First-principles data

## NbTiN2 (space group P4/mmm)
PBEsol results
density: 7.040 g cm⁻³
average nearest-neighbor distance ⟨d_NN⟩: 2.143 Å
unit-cell parameter a: 3.048 Å
unit-cell parameter c: 4.285 Å
average of the 6 shortest interatomic distances from the Nb site: 2.151 Å

## tetragonal PbSnGe₂ (space group P4̄m2), uniaxially strained by -0.75% along [100]
PBE results
mean atomic volume: 31.6 Å³/atom